Relaxed structures from a DFT study of O on As's site at the As core of the Frank partial of vacancy type in GaAs (F-43m)

They can include metastable forms and reference structures, such as a clean host or a free molecule. Learned potentials proposed many of the starting structures, and made any amorphous part.

The host after the guest has left (308 As and 308 Ga atoms), relaxed in r2SCAN:
616
Lattice="21.3215 -21.2769 -1.8854 20.0624 21.2769 1.9412 0 0 16.0337" pbc="T T T"
Ga 28.666 -7.608 -0.073
Ga 10.258 -3.73 -0.064
Ga 26.468 -11.111 0.046
As 26.418 -8.631 0.028
Ga 14.831 -7.416 0.041
Ga 7.861 -6.711 0.038
As 21.724 -5.317 0.045
As 28.537 -5.19 0.017
As 14.847 -4.98 0.023
Ga 24.03 -4.561 0.04
As 7.894 -4.252 0.022
Ga 17.188 -4.333 0.043
Ga 30.548 -3.818 0.046
Ga 3.34 -3.025 0.026
As 24.082 -2.119 0.033
As 17.215 -1.903 0.048
Ga 29.51 -1.656 0.039
Ga 19.534 -1.167 0.044
Ga 26.336 -1.21 0.023
Ga 12.636 -0.83 0.015
As 3.47 -0.552 0.035
As 19.132 -18.326 0.098
Ga 21.526 -17.582 0.103
As 21.652 -15.121 0.082
Ga 24.032 -14.371 0.077
Ga 16.984 -14.101 0.079
As 24.101 -11.902 0.051
As 17.05 -11.639 0.067
Ga 19.405 -10.955 0.065
Ga 12.447 -10.437 0.074
As 19.419 -8.501 0.056
As 12.463 -7.986 0.078
Ga 21.751 -7.768 0.054
As 33.105 -7.255 0.071
Ga 35.32 -6.153 0.084
As 35.301 -3.648 0.07
Ga 37.66 -2.805 0.067
As 37.724 -0.317 0.054
As 12.669 1.49 0.753
As 13.955 7.732 1.943
As 22.911 -8.602 2.049
Ga 25.239 -7.803 2.029
As 8.966 -7.622 2.049
As 25.181 -5.339 2.038
As 11.324 -4.542 2.044
Ga 20.619 -4.46 2.049
Ga 27.425 -4.368 2.017
Ga 13.734 -4.183 2.043
As 4.483 -3.9 2.034
Ga 6.867 -3.274 2.037
As 20.663 -2.017 2.041
As 27.702 -1.929 2.028
As 13.693 -1.788 2.032
Ga 22.975 -1.255 2.04
Ga 16.054 -1.069 2.035
As 7.12 -0.789 2.034
As 34.074 -0.252 2.048
Ga 4.768 0.208 2.018
Ga 31.869 1.021 2.031
As 22.947 1.176 2.029
As 16.198 1.338 2.024
Ga 25.257 1.959 2.026
Ga 18.476 2.113 2.025
As 4.927 2.683 2.002
Ga 7.319 3.363 2.026
As 32.16 3.496 2.022
Ga 34.552 4.046 2.026
As 25.254 4.363 2.018
As 18.422 4.543 2.016
Ga 27.612 4.916 2.017
Ga 13.753 5.321 2.028
Ga 20.737 5.301 2.014
As 7.407 5.856 2.013
Ga 9.828 6.372 1.967
As 34.68 6.525 2.014
As 27.711 7.345 2.007
As 20.809 7.736 1.999
Ga 30.098 7.84 2.009
Ga 23.13 8.46 2.001
Ga 16.242 8.611 1.973
As 30.137 10.29 1.998
As 23.179 10.899 1.988
As 16.298 11.065 1.974
Ga 11.791 11.579 2.017
Ga 25.522 11.561 1.991
Ga 18.608 11.869 1.976
As 25.557 14.002 1.978
As 18.639 14.328 1.969
Ga 20.976 15.083 1.972
As 21.034 17.54 1.962
As 22.713 -18.415 2.111
Ga 17.963 -17.474 2.099
As 25.216 -15.179 2.086
As 18.111 -15 2.084
Ga 27.602 -14.385 2.114
Ga 20.485 -14.277 2.085
As 20.556 -11.814 2.066
As 27.602 -11.836 2.09
As 13.577 -11.352 2.067
Ga 22.914 -11.065 2.055
Ga 15.935 -10.731 2.068
As 15.951 -8.279 2.059
As 29.765 -7.994 2.056
Ga 18.3 -7.63 2.058
Ga 11.316 -7.022 2.053
Ga 31.914 -6.649 2.082
As 18.3 -5.186 2.05
As 31.881 -4.15 2.064
Ga 34.065 -2.859 2.066
Ga 38.964 0.476 2.057
As 11.367 4.549 2.109
Ga 29.69 -10.427 2.175
As 9.777 10.111 2.242
As 12.663 1.495 3.286
As 10.488 8.038 3.576
Ga 14.964 2.18 3.929
Ga 12.886 8.525 3.948
As 12.47 -7.976 4.033
Ga 24.037 -4.566 4.047
Ga 3.348 -3.004 4.035
As 24.088 -2.123 4.047
As 17.215 -1.897 4.03
Ga 29.507 -1.643 4.022
Ga 19.535 -1.165 4.035
Ga 26.342 -1.214 4.042
Ga 12.648 -0.82 4.045
As 3.484 -0.526 4.013
Ga 1.168 0.391 3.999
As 30.527 0.537 4.041
Ga 35.37 0.556 4.044
As 26.366 1.166 4.04
Ga 21.818 2.015 4.035
As 8.529 2.491 4.027
As 35.635 3.077 4.036
Ga 3.795 3.616 4.008
As 28.715 4.125 4.042
As 21.843 4.45 4.024
Ga 31.112 4.48 4.038
As 14.961 4.579 4.014
Ga 24.163 5.183 4.038
Ga 17.273 5.374 4.009
As 31.219 6.931 4.019
Ga 33.591 7.47 4.021
As 24.238 7.609 4.009
As 17.374 7.808 3.982
Ga 26.588 8.248 3.991
Ga 19.685 8.584 3.995
As 26.641 10.676 3.988
As 12.992 10.935 4.009
As 19.741 11.032 3.984
Ga 29.02 11.202 3.999
Ga 22.067 11.773 3.988
Ga 15.218 11.902 3.999
As 22.114 14.226 3.979
As 15.191 14.358 3.974
Ga 24.466 14.912 3.986
Ga 17.504 15.179 3.975
As 17.521 17.64 3.961
Ga 19.885 18.405 3.965
As 19.974 20.877 3.955
As 19.134 -18.324 4.106
Ga 21.527 -17.578 4.111
As 21.65 -15.117 4.094
Ga 24.026 -14.361 4.097
Ga 16.983 -14.105 4.086
As 24.044 -11.892 4.081
As 17.051 -11.642 4.071
Ga 26.371 -11.071 4.085
Ga 19.407 -10.956 4.071
Ga 12.456 -10.426 4.056
As 26.342 -8.596 4.067
As 19.425 -8.502 4.061
Ga 21.758 -7.771 4.057
Ga 28.527 -7.494 4.075
Ga 14.837 -7.407 4.074
As 33.09 -7.293 4.092
Ga 7.862 -6.71 4.056
Ga 35.306 -6.164 4.087
As 21.729 -5.32 4.052
As 28.489 -5.105 4.062
As 14.849 -4.969 4.072
Ga 17.192 -4.327 4.054
As 7.897 -4.248 4.055
Ga 30.544 -3.802 4.068
Ga 10.26 -3.717 4.146
As 35.292 -3.654 4.069
Ga 37.655 -2.807 4.075
As 37.72 -0.317 4.06
Ga 8.214 0.016 4.134
As 19.508 1.27 4.059
Ga 10.967 3.143 4.09
As 30.893 -11.027 4.151
As 10.322 -1.297 4.778
Ga 28.587 1.837 4.799
Ga 9.622 7.765 5.912
As 4.457 -3.91 6.04
Ga 6.817 -3.261 6.047
Ga 16.166 -1.017 6.047
As 6.883 -0.75 6.048
Ga 4.666 0.309 6.023
Ga 31.925 0.902 6.044
As 22.906 1.161 6.038
As 15.978 1.395 6.043
Ga 25.188 1.913 6.038
Ga 18.327 2.136 6.036
As 5.008 2.793 6.008
As 32.156 3.432 6.032
Ga 7.459 3.578 6.013
Ga 34.536 4.037 6.038
As 25.294 4.341 6.026
As 11.375 4.533 6.042
As 18.39 4.562 6.029
Ga 27.636 5.055 6.024
Ga 13.726 5.229 6.024
Ga 20.717 5.293 6.023
As 7.528 6.165 5.977
As 34.679 6.518 6.028
As 27.698 7.447 6.015
As 13.946 7.676 5.961
As 20.793 7.733 6.007
Ga 30.103 7.86 6.017
Ga 23.12 8.462 6.009
Ga 16.212 8.592 5.975
As 30.146 10.307 6.007
As 23.179 10.899 5.994
As 16.325 11.051 5.994
Ga 11.722 11.521 5.991
Ga 25.528 11.541 5.999
Ga 18.623 11.869 5.994
As 25.561 13.989 5.991
As 18.647 14.33 5.979
Ga 20.982 15.088 5.981
As 21.043 17.548 5.97
As 22.723 -18.406 6.115
Ga 17.962 -17.472 6.106
As 25.233 -15.158 6.104
As 18.109 -14.998 6.095
Ga 20.484 -14.277 6.098
Ga 27.621 -14.326 6.098
As 20.538 -11.814 6.085
As 27.587 -11.792 6.096
As 13.571 -11.33 6.075
Ga 22.884 -11.059 6.086
Ga 15.939 -10.746 6.078
Ga 29.721 -10.437 6.128
As 22.888 -8.596 6.075
As 15.96 -8.301 6.068
As 29.762 -7.991 6.094
Ga 25.202 -7.783 6.078
As 8.983 -7.628 6.058
Ga 18.307 -7.635 6.069
Ga 11.369 -7.149 6.063
Ga 31.897 -6.639 6.092
As 25.169 -5.322 6.067
As 18.302 -5.193 6.059
As 11.41 -4.723 6.054
Ga 20.622 -4.47 6.06
Ga 27.398 -4.317 6.071
As 31.88 -4.14 6.078
Ga 13.735 -4.043 6.059
Ga 34.08 -2.872 6.075
As 20.641 -2.028 6.05
As 27.718 -1.894 6.059
As 13.824 -1.585 6.059
Ga 22.959 -1.271 6.052
As 34.131 -0.28 6.057
Ga 38.974 0.476 6.065
As 10.316 -1.282 7.303
Ga 28.586 1.84 7.273
Ga 8.232 0.072 7.94
As 10.856 6.999 7.861
As 14.849 -4.972 8.043
As 7.903 -4.244 8.037
Ga 10.262 -3.703 7.955
Ga 3.355 -2.988 8.041
Ga 12.621 -0.748 8.043
As 3.497 -0.502 8.049
Ga 1.174 0.401 8.034
As 30.524 0.541 8.044
As 26.367 1.169 8.038
As 19.508 1.272 8.016
Ga 21.817 2.017 8.037
As 8.563 2.571 8.025
As 35.636 3.074 8.043
Ga 3.807 3.64 8.001
As 28.715 4.132 8.011
As 21.842 4.452 8.026
Ga 31.113 4.482 8.02
Ga 24.162 5.184 8.011
Ga 17.255 5.384 8.038
As 31.22 6.933 8.02
Ga 33.588 7.486 8.025
As 24.233 7.609 8.015
As 17.348 7.817 8.005
Ga 26.585 8.245 8.035
Ga 12.791 8.439 7.968
Ga 19.667 8.581 8.006
As 26.638 10.673 8.015
As 12.931 10.863 7.975
As 19.755 11.029 7.995
Ga 29.015 11.2 8.01
Ga 22.076 11.769 7.999
Ga 15.164 11.866 7.982
As 22.111 14.222 7.987
As 15.178 14.337 7.974
Ga 24.458 14.905 7.99
Ga 17.495 15.173 7.978
As 17.522 17.639 7.967
Ga 19.891 18.414 7.971
As 20.002 20.889 7.96
As 19.135 -18.324 8.111
Ga 21.529 -17.576 8.114
As 21.655 -15.115 8.106
Ga 24.035 -14.359 8.109
Ga 16.986 -14.101 8.098
As 24.041 -11.891 8.098
As 17.054 -11.639 8.09
Ga 26.369 -11.076 8.1
Ga 19.409 -10.955 8.095
Ga 12.451 -10.435 8.09
As 26.342 -8.599 8.093
As 19.426 -8.502 8.081
As 12.467 -7.983 8.093
Ga 21.759 -7.771 8.09
Ga 28.525 -7.492 8.105
Ga 14.834 -7.411 8.059
As 33.099 -7.313 8.08
Ga 7.866 -6.706 8.054
Ga 35.307 -6.171 8.09
As 21.73 -5.319 8.072
As 28.488 -5.104 8.086
Ga 24.037 -4.565 8.082
Ga 17.192 -4.327 8.06
Ga 30.543 -3.802 8.088
As 35.294 -3.659 8.083
Ga 37.655 -2.808 8.082
As 24.089 -2.122 8.061
As 17.214 -1.896 8.066
Ga 29.508 -1.641 8.065
Ga 19.534 -1.164 8.061
Ga 26.342 -1.211 8.061
As 37.72 -0.318 8.07
Ga 35.37 0.554 8.069
Ga 14.946 2.212 8.142
As 14.938 4.611 8.058
Ga 10.961 3.413 8.186
As 12.623 1.591 8.799
As 9.645 10.115 9.904
Ga 29.742 -10.487 9.961
As 4.49 -3.893 10.042
Ga 6.872 -3.259 10.044
As 13.683 -1.752 10.04
Ga 16.05 -1.053 10.05
As 7.133 -0.769 10.025
Ga 4.804 0.27 10.028
As 22.947 1.178 10.045
As 16.19 1.354 10.039
Ga 25.257 1.961 10.048
Ga 18.47 2.124 10.041
As 4.99 2.769 10.011
Ga 7.403 3.524 10.01
As 32.16 3.496 10.04
Ga 34.551 4.046 10.043
As 25.255 4.365 10.034
As 18.415 4.554 10.031
Ga 27.613 4.917 10.036
Ga 13.676 5.319 10.049
Ga 20.731 5.305 10.03
As 7.512 6.104 9.983
As 34.681 6.525 10.031
As 27.712 7.345 10.023
Ga 9.693 7.517 9.975
As 13.938 7.736 10.011
As 20.791 7.742 10.014
Ga 30.099 7.84 10.025
Ga 23.118 8.462 10.016
Ga 16.214 8.615 10.018
As 30.14 10.291 10.015
As 23.181 10.901 10.008
As 16.325 11.067 9.982
Ga 11.719 11.492 9.968
Ga 25.524 11.562 10.009
Ga 18.626 11.876 9.99
As 25.563 14.004 9.995
As 18.652 14.337 9.983
Ga 20.987 15.096 9.988
As 21.05 17.557 9.978
As 22.712 -18.416 10.119
Ga 17.963 -17.475 10.113
As 25.238 -15.182 10.118
As 18.111 -15.001 10.103
Ga 27.64 -14.397 10.093
Ga 20.485 -14.279 10.108
As 27.62 -11.85 10.083
As 20.556 -11.815 10.104
As 13.577 -11.353 10.084
Ga 22.913 -11.065 10.119
Ga 15.935 -10.732 10.087
As 22.91 -8.602 10.101
As 15.952 -8.281 10.075
As 29.784 -8.042 10.097
Ga 25.238 -7.803 10.124
As 8.969 -7.62 10.064
Ga 18.3 -7.629 10.079
Ga 11.319 -7.018 10.066
Ga 31.916 -6.666 10.081
As 25.18 -5.339 10.094
As 18.301 -5.186 10.066
As 11.326 -4.536 10.056
Ga 20.618 -4.459 10.07
Ga 27.422 -4.364 10.122
Ga 13.731 -4.155 10.054
As 31.885 -4.163 10.085
Ga 34.064 -2.863 10.08
As 20.663 -2.016 10.057
As 27.699 -1.926 10.088
Ga 22.974 -1.253 10.062
As 34.073 -0.254 10.064
Ga 38.966 0.478 10.07
Ga 31.87 1.021 10.053
As 11.235 4.892 10.155
As 12.653 1.533 11.309
Ga 14.965 2.194 11.95
Ga 10.927 3.24 11.909
As 12.468 -7.978 12.046
Ga 3.345 -3.008 12.036
As 17.213 -1.896 12.038
Ga 29.511 -1.66 12.043
Ga 19.533 -1.163 12.048
As 3.483 -0.531 11.994
Ga 1.167 0.389 12.01
Ga 21.818 2.02 12.049
As 8.524 2.488 12.013
Ga 3.793 3.614 12.011
As 21.845 4.454 12.037
As 14.957 4.593 12.014
Ga 17.273 5.38 12.03
As 31.219 6.93 12.035
Ga 33.591 7.469 12.037
As 24.238 7.612 12.02
As 17.364 7.813 12.021
Ga 26.589 8.249 12.006
Ga 12.873 8.509 12.044
Ga 19.679 8.586 12.022
As 26.643 10.677 12.006
As 12.991 10.92 11.962
As 19.74 11.034 12.006
Ga 29.023 11.204 12.015
Ga 22.068 11.775 12.007
Ga 15.214 11.896 11.98
As 22.117 14.229 11.995
As 15.192 14.354 11.98
Ga 24.469 14.917 11.998
Ga 17.504 15.179 11.984
As 17.524 17.641 11.973
Ga 19.887 18.412 11.975
As 19.978 20.886 11.962
As 19.133 -18.327 12.119
Ga 21.525 -17.585 12.122
As 21.655 -15.123 12.113
Ga 24.037 -14.376 12.117
Ga 16.981 -14.107 12.103
As 24.108 -11.905 12.121
As 17.047 -11.644 12.092
Ga 26.478 -11.118 12.12
Ga 19.402 -10.957 12.098
Ga 12.455 -10.428 12.071
As 26.422 -8.636 12.122
As 19.418 -8.503 12.085
Ga 21.748 -7.768 12.09
Ga 14.833 -7.405 12.084
As 33.101 -7.269 12.099
Ga 7.862 -6.71 12.069
Ga 35.315 -6.16 12.092
As 21.722 -5.318 12.077
As 28.543 -5.203 12.112
As 14.847 -4.967 12.075
Ga 24.027 -4.56 12.086
Ga 17.189 -4.325 12.067
As 7.898 -4.248 12.062
Ga 30.549 -3.822 12.098
As 35.3 -3.652 12.081
Ga 37.659 -2.806 12.088
As 24.08 -2.119 12.072
Ga 26.333 -1.209 12.077
Ga 12.636 -0.795 12.057
As 37.722 -0.316 12.074
Ga 8.218 0.008 12.124
As 30.53 0.524 12.06
Ga 35.371 0.553 12.059
As 26.364 1.17 12.064
As 19.511 1.272 12.068
As 35.636 3.075 12.051
As 28.716 4.119 12.058
Ga 31.112 4.48 12.056
Ga 24.164 5.188 12.053
Ga 28.677 -7.626 12.217
Ga 10.262 -3.723 12.159
As 10.496 7.918 12.371
As 10.32 -1.304 12.791
Ga 28.59 1.83 12.816
As 9.792 10.043 13.69
Ga 11.779 11.558 13.943
As 4.449 -3.918 14.049
As 6.875 -0.772 14.041
Ga 4.626 0.231 14.035
As 15.993 1.382 14.045
Ga 18.34 2.13 14.048
As 4.925 2.69 14.019
Ga 7.335 3.378 14.009
As 32.157 3.429 14.048
As 25.294 4.348 14.042
As 18.401 4.555 14.039
Ga 27.638 5.052 14.04
Ga 13.788 5.262 14.041
Ga 20.726 5.293 14.039
As 7.458 5.851 13.98
Ga 9.94 6.227 14.043
As 34.677 6.516 14.045
As 27.699 7.445 14.029
As 20.807 7.732 14.02
Ga 30.103 7.86 14.032
Ga 23.13 8.464 14.023
Ga 16.227 8.594 14.035
As 30.145 10.307 14.023
As 23.179 10.901 14.013
As 16.296 11.053 14.007
Ga 25.528 11.543 14.015
Ga 18.605 11.866 14.01
As 25.561 13.99 14.005
As 18.639 14.327 13.994
Ga 20.977 15.085 13.995
As 21.04 17.545 13.98
As 22.69 -18.441 14.133
Ga 17.964 -17.474 14.123
As 25.207 -15.252 14.118
As 18.109 -15 14.11
Ga 27.604 -14.547 14.115
Ga 20.482 -14.279 14.111
As 27.699 -12.058 14.105
As 20.554 -11.816 14.1
Ga 30.202 -11.799 14.092
As 13.565 -11.332 14.091
Ga 22.909 -11.065 14.099
Ga 15.931 -10.746 14.093
As 22.903 -8.601 14.09
As 30.04 -8.373 14.098
As 15.951 -8.302 14.08
Ga 25.228 -7.805 14.088
As 8.98 -7.628 14.073
Ga 18.295 -7.633 14.085
Ga 11.367 -7.157 14.077
Ga 31.848 -6.675 14.099
As 25.184 -5.338 14.08
As 18.293 -5.192 14.073
As 11.41 -4.734 14.066
Ga 20.61 -4.464 14.076
Ga 27.426 -4.35 14.077
As 31.905 -4.163 14.09
Ga 13.736 -4.057 14.065
Ga 6.813 -3.276 14.055
Ga 34.086 -2.878 14.089
As 20.633 -2.024 14.064
As 27.717 -1.918 14.069
As 13.828 -1.603 14.052
Ga 22.948 -1.262 14.067
Ga 16.17 -1.03 14.06
As 34.135 -0.283 14.073
Ga 38.973 0.474 14.079
Ga 31.929 0.898 14.06
As 22.905 1.167 14.053
Ga 25.185 1.923 14.054
Ga 34.537 4.035 14.054
As 11.475 4.296 14.063
As 13.941 7.693 14.052
As 10.316 -1.315 15.316
Ga 28.589 1.834 15.289
Ga 8.212 -0.016 15.963
As 26.365 1.169 16.047
As 19.512 1.268 16.032
As 8.496 2.464 16.043
Ga 3.763 3.56 16.022
As 28.715 4.127 16.028
As 21.847 4.451 16.043
Ga 31.113 4.481 16.035
Ga 24.165 5.186 16.028
As 31.217 6.932 16.036
As 10.395 7.531 15.998
Ga 33.585 7.484 16.042
As 24.239 7.61 16.031
As 17.391 7.803 16.023
Ga 12.722 8.457 16.011
Ga 19.7 8.581 16.023
As 26.637 10.673 16.031
As 12.883 10.884 15.999
As 19.743 11.028 16.012
Ga 29.014 11.2 16.026
Ga 22.067 11.768 16.016
Ga 15.141 11.862 16.003
As 22.105 14.219 16.003
As 15.167 14.335 15.992
Ga 24.453 14.9 16.002
Ga 17.487 15.165 15.995
As 17.516 17.632 15.982
Ga 19.886 18.402 15.983
As 19.997 20.876 15.968
Ga 1.154 0.37 16.05
As 30.526 0.529 16.057
Ga 35.372 0.552 16.084
Ga 21.819 2.017 16.054
Ga 14.973 2.175 16.144
As 35.637 3.073 16.059
As 14.958 4.576 16.068
Ga 17.279 5.37 16.051
Ga 26.589 8.245 16.051
Ga 10.908 3.165 16.183
